Calculated properties

## amorphous Ta$_{0.7}$Y$_{0.3}$O$_{1.6}$N$_{0.4}$/GaN interface
dielectric-dependent PBE0 results
remark: a learned potential made the glass
calculated forbidden gap width of the dielectric: 4.473 eV

## SrO(100) (Fm$\bar{3}$m) with a TiSi$_2$(111) (Fddd) overlayer
r²SCAN+rVV10 results
minimum atom–atom distance between film and substrate: 1.73 Å
interface dipole: 3.04 eV

## P-421c Pd4S(100) on P63mc ZnO(11-20)
r²SCAN+rVV10 results
minimum atom–atom distance between film and substrate: 2.18 Å
interface dipole: -0.18 eV

## Er$_3$Si$_5$(11$\bar{2}$1)/Si(001) interface with Sb substituted for Si, 1.69·10¹⁴ at./cm²
r2SCAN meta-GGA results
remark: a nearly equal site gives another shift; a lone dopant may differ; an idealized interface; this method failed its lab check
Schottky barrier height for electrons: 0.21 eV
valence-band Schottky barrier: 0.57 eV

## Zr$_2$N$_2$S(0001) (P6$_3$/mmc) with an InTe(100) (Fm$\bar{3}$m) overlayer
r²SCAN+rVV10 results
minimum atom–atom distance between film and substrate: 2.29 Å
interface dipole: -0.09 eV

## In0.625Ga0.375As0.5625Sb0.4375/AlSb on GaSb(001)
HSE06+SOC results
ΔE$_c$ (AlSb relative to In$_{0.625}$Ga$_{0.375}$As$_{0.5625}$Sb$_{0.4375}$): 1.085 eV
ΔE$_v$ (In$_{0.625}$Ga$_{0.375}$As$_{0.5625}$Sb$_{0.4375}$ relative to AlSb): 0.163 eV
calculated band gap of In$_{0.625}$Ga$_{0.375}$As$_{0.5625}$Sb$_{0.4375}$: 0.207 eV
calculated band gap of AlSb: 1.456 eV

## Fm-3m Ni(100) on P-31m BaSb2O6(10-12)
r²SCAN+rVV10 results
minimum atom–atom distance between film and substrate: 1.97 Å
interface dipole: 0.56 eV

## 1L-WTeSe/1L-PtTe$_2$
HSE06 with r²SCAN's spin-orbit shift results
calculated band gap of PtTe$_2$: 0.646 eV
calculated band gap of WTeSe: 1.493 eV